Calculations on SnBi₂Se₂Te₂ (R3m, no. 160) (under biaxial strain of +1.6% in the (0001) plane) with rVV10 yield a volume of 33.0 A^3/atom.

With rVV10, we obtain for Tl₄H₄TeSe₃ (P1, no. 1) a volume of 27.2 A^3/atom.

Calculations on Ru3ZnSiGe (I4/mmm) with DFT (PBEsol) yield a volume of 13.0 A^3/atom.

With DFT (PBEsol), we obtain for B7NP6 (I-4m2) (-3.6% uniaxial strain along [001]) a volume of 10.5 A^3/atom.

With DFT (PBEsol), we obtain for Li₂GeSiS₄ (Fmm2, no. 42) a volume of 19.7 A^3/atom.

With hybrid DFT (HSE06), we obtain for cesium rubidium selenide (CsRbSe) (F-43m, no. 216) a volume of 47.2 A^3/atom.

With hybrid DFT (HSE06), we obtain for MgHgSe2 (P-4m2) a volume of 27.8 A^3/atom.

With optB86b-vdW, we obtain for the Ti-Pd-Pt compound Ti₆PdPt (Pm-3, no. 200) a volume of 15.8 A^3/atom.